Computed values

r2SCAN predicts that a Sc dopant on a Ca site (ScCa) (8-fold site) in Ca4MgAg5 in P4/mmm (1 out of 16) has a substitutional energy of 0.1 eV. MS1 gives Bi substituting for Te (site 1 of 2) in Be4SeTe3 in P-4m2 (1 in 24) (remark: doubtful: it includes the strain energy of another functional's geometry) a substitutional energy of 2.7 eV. SOGGA predicts that Sb substituting for Pd in L12 PdCu3 in Pm-3m (1 in 8) has a substitutional energy of 0.2 eV. MS-PBEl predicts that a Se dopant on a S site (SeS) (next to 1 Mo and 2 Re) in NbMo2ReS8 in Pmm2 (1 out of 16) (remark: doubtful: it includes the strain energy of another functional's geometry) has a substitutional energy of 0.1 eV. LDA predicts that a Pd dopant on a Mg site (PdMg) in Mg2PN3 in Cmc21 (1 out of 12) (remark: doubtful: it includes the strain energy of another functional's geometry) has a substitutional energy of 4.3 eV. rev-vdW-DF2 gives Cd substituting for Ga in Sr5Au2Ga in Fmmm (1 in 4) (remark: doubtful: it includes the strain energy of another functional's geometry) a substitutional energy of 0.1 eV. PBEsol gives a Si dopant on an As site (SiAs) (site 3 of 4) in In3Ga3P2As4 in P1 (1 out of 8) a substitutional energy of 1.3 eV. r2SCAN+SOC gives Zr substituting for Nb (8-fold site) in Nb5W4 in I4/mmm (1 in 15) a substitutional energy of 0.6 eV. HSE06 predicts that a Ni dopant on an Ir site (NiIr) (site 1 of 3) in Ca2Ir4InGe3 in C222 (1 out of 12) has a substitutional energy of 0.8 eV. MACE-MPA-0+D3(BJ) (machine-learned potential) gives Pb substituting for Ga (site 2 of 2) in InGaSe2 in Pmm2 (1 in 8) a substitutional energy of 1.1 eV. r2SCAN+D3(BJ)-ATM predicts that a Te dopant on a Se site (TeSe) (next to 1 Y) in Ba2YInSe5 in P21 (1 out of 20) (remark: doubtful: it includes the strain energy of another functional's geometry) has a substitutional energy of 0.9 eV. PET-MAD-S 1.6 (machine-learned potential) gives a Mg dopant on a Ti site (MgTi) in Ti2Mo2Ru in I4/mmm (1 out of 10) a substitutional energy of 1.6 eV. PBEsol gives a B dopant on a N site (BN) in cubic antiperovskite Ni3ZnN (1 out of 8) a substitutional energy of 0.3 eV. r2SCAN gives a S dopant on an O site (S_O) (site 4 of 4) in NbVO5 in Pnma (1 out of 20) a substitutional energy of 2.8 eV. PBEsol gives Cu substituting for Au (site 2 of 2) in SrAuAs in P-6m2 (1 in 12) a substitutional energy of 0.4 eV. HSE06 predicts that a Li dopant on a Fe site (LiFe) in alpha-FeSi2 (1 out of 8) has a substitutional energy of 0.9 eV.